1. KF [Fm-3m, no. 225], (001) plane strained biaxially by +2.4%, remaining dimensions unchanged: DFT-LDA ΔE vs. the undeformed cell 5.015 meV/atom, half-trace of the in-plane stress tensor (compression negative) 2.308 GPa
2. tetragonal PbTiO$_{3}$ [P4mm, no. 99], biaxially strained by -0.5% in the (110) plane: DFT (PBEsol) ΔE vs. the undeformed cell 0.511 meV/atom, half-trace of the in-plane stress tensor (compression negative) -0.996 GPa
3. Sr2HfSnO6 [P4/m], +2% biaxial strain in the (001) plane: MACE-MPA-0+D3(BJ) (machine-learned potential) ΔE vs. the undeformed cell 9.405 meV/atom, half-trace of the in-plane stress tensor (compression negative) 5.390 GPa
4. GaN, applied [0001]–[11-20] shear of +1.8%: RPBE ΔE vs. the undeformed cell 0.976 meV/atom, stress in shear 1.426 GPa
5. Ni$_{3}$Sn$_{2}$Sb$_{2}$ [C2/m, no. 12], biaxially strained by +1% in the (100) plane: PET-OMAD-S (machine-learned potential) ΔE vs. the undeformed cell 1.690 meV/atom, half-trace of the in-plane stress tensor (compression negative) 1.483 GPa
6. Pb$_{4}$SnSe$_{5}$ [I4/mmm, no. 139], biaxially strained by -2% in the (001) plane: PET-OMAD-S (machine-learned potential) ΔE vs. the undeformed cell 9.931 meV/atom, half-trace of the in-plane stress tensor (compression negative) -3.010 GPa
7. MgAl$_{2}$S$_{4}$ [Fd-3m, no. 227], biaxially strained by +1% in the (001) plane: MACE-MPA-0 (machine-learned potential) ΔE vs. the undeformed cell 1.043 meV/atom, half-trace of the in-plane stress tensor (compression negative) 0.858 GPa
8. Pt2CuAl [P4/mmm], +1.5% uniaxial strain along [110]: MACE-MPA-0 (machine-learned potential) ΔE vs. the undeformed cell 2.118 meV/atom, uniaxial stress σ (positive in tension) 3.104 GPa
9. ordered GaP$_{0.4}$As$_{0.6}$ [R3m, no. 160], biaxially strained by -1.5% in the (0001) plane: PET-OMAD-S (machine-learned potential) ΔE vs. the undeformed cell 5.022 meV/atom, half-trace of the in-plane stress tensor (compression negative) -2.525 GPa
10. PtPdSi$_{2}$ [Pmn2$_{1}$, no. 31], biaxially strained by -1% in the (001) plane: PET-OMat-S (machine-learned potential) ΔE vs. the undeformed cell 2.348 meV/atom, half-trace of the in-plane stress tensor (compression negative) -2.381 GPa
11. ordered HgSe$_{0.25}$Te$_{0.75}$ [R3m, no. 160], +1% [0001] uniaxial strain, lateral dimensions fixed: AM05 ΔE vs. the undeformed cell 0.661 meV/atom, uniaxial stress σ (positive in tension) 0.698 GPa
12. ordered GaP$_{0.5}$Sb$_{0.5}$ [R3m, no. 160], biaxially strained by -2.4% in the (11-20) plane: PET-MAD-S 1.6 (machine-learned potential) ΔE vs. the undeformed cell 12.36 meV/atom, half-trace of the in-plane stress tensor (compression negative) -3.450 GPa
13. SiO2 [P6222], +1.5% biaxial strain in the (10-10) plane: DFT (PBE) ΔE vs. the undeformed cell 4.067 meV/atom, half-trace of the in-plane stress tensor (compression negative) 3.097 GPa
14. GaAsP2, sheet, -0.75% uniaxial strain along a shortest lattice vector: WC ΔE vs. the undeformed cell 0.462 meV/atom, σ$_{2D}$ (uniaxial, tensile positive) -0.579 N/m
15. IrO$_{2}$, ultrathin sheet, under an in-plane biaxial strain of +1%: MACE-MPA-0 (machine-learned potential) ΔE vs. the undeformed cell 2.598 meV/atom, avg. in-plane σ$_{2D}$ (tension > 0) 1.440 N/m
16. Pb$_{4}$Zr$_{2}$Sb$_{2}$O$_{13}$ [Imm2, no. 44], -3.6% strain applied along the [100] axis: DFT (PBEsol) ΔE vs. the undeformed cell 12.23 meV/atom, uniaxial stress σ (positive in tension) -7.418 GPa
17. ZrV$_{4}$N$_{5}$ [Immm, no. 71], +2.4% strain applied along the [100] axis: MACE-MPA-0 (machine-learned potential) ΔE vs. the undeformed cell 3.707 meV/atom, uniaxial stress σ (positive in tension) 5.245 GPa
18. ordered PbSe$_{0.2}$Te$_{0.8}$ [R-3m, no. 166], -4.5% strain applied along the [11-20] axis: DFT (PBEsol) ΔE vs. the undeformed cell 10.64 meV/atom, uniaxial stress σ (positive in tension) -2.315 GPa
19. Ti2TaNbO8 [Pm], +0.8% biaxial strain in the (100) plane: DFT (PBEsol) ΔE vs. the undeformed cell 1.013 meV/atom, half-trace of the in-plane stress tensor (compression negative) 1.986 GPa
20. ZnIn5 [R32], +1% biaxial strain in the (0001) plane: optB88-vdW (remark: doubtful) ΔE vs. the undeformed cell 0.917 meV/atom
21. ZrS2, sheet, -0.75% uniaxial strain along a shortest lattice vector: DFT-LDA ΔE vs. the undeformed cell 0.668 meV/atom, σ$_{2D}$ (uniaxial, tensile positive) -0.604 N/m
22. In$_{4}$GaP$_{2}$As$_{3}$ [Imm2, no. 44], biaxially strained by +3% in the (100) plane: r²SCAN+rVV10 ΔE vs. the undeformed cell 18.58 meV/atom, half-trace of the in-plane stress tensor (compression negative) 3.652 GPa
23. WS2, sheet, +0.8% uniaxial strain in its plane, at right angles to a shortest lattice vector: DFT (PBEsol) ΔE vs. the undeformed cell 0.829 meV/atom, σ$_{2D}$ (uniaxial, tensile positive) 1.156 N/m
24. LaYAl2O6 [I-42m], -0.5% biaxial strain in the (001) plane: r2SCAN meta-GGA ΔE vs. the undeformed cell 0.686 meV/atom, half-trace of the in-plane stress tensor (compression negative) -1.855 GPa
25. ZnAl$_{2}$O$_{4}$ spinel [Fd-3m, no. 227], biaxially strained by -2.4% in the (001) plane: PET-OMAD-S+D3(BJ) (machine-learned potential) ΔE vs. the undeformed cell 9.482 meV/atom, half-trace of the in-plane stress tensor (compression negative) -6.937 GPa
26. NbMnSi [P-62m, no. 189], biaxially strained by -3% in the (0001) plane: PET-OMat-S (machine-learned potential) ΔE vs. the undeformed cell 13.50 meV/atom, half-trace of the in-plane stress tensor (compression negative) -6.195 GPa
27. TiSn$_{2}$S$_{6}$, ultrathin sheet, under an in-plane biaxial strain of +1.5%: DFT (PBEsol) ΔE vs. the undeformed cell 3.753 meV/atom, avg. in-plane σ$_{2D}$ (tension > 0) 1.248 N/m
28. RuRhCo$_{2}$Al$_{4}$ [Pmm2, no. 25], +1.5% [001] uniaxial strain, lateral dimensions fixed: MACE-MPA-0 (machine-learned potential) ΔE vs. the undeformed cell 2.976 meV/atom, uniaxial stress σ (positive in tension) 4.944 GPa
29. ordered In$_{0.5}$Al$_{0.5}$N [P3m1, no. 156], +1% strain applied along the [0001] axis: MACE-MPA-0 (machine-learned potential) ΔE vs. the undeformed cell 1.232 meV/atom, uniaxial stress σ (positive in tension) 2.993 GPa
30. Li$_{2}$O [Fm-3m, no. 225], biaxially strained by +0.8% in the (111) plane: r2SCAN meta-GGA ΔE vs. the undeformed cell 0.580 meV/atom, half-trace of the in-plane stress tensor (compression negative) 1.553 GPa
31. Li$_{4}$NbO$_{4}$ [I4/m, no. 87], +3% strain applied along the [100] axis: PET-MAD-S 1.6 (machine-learned potential) ΔE vs. the undeformed cell 2.298 meV/atom, uniaxial stress σ (positive in tension) 2.477 GPa
32. α-LiAlO$_{2}$, -1.5% [0001] uniaxial strain, lateral dimensions fixed: DFT (PBE) ΔE vs. the undeformed cell 1.725 meV/atom, uniaxial stress σ (positive in tension) -3.912 GPa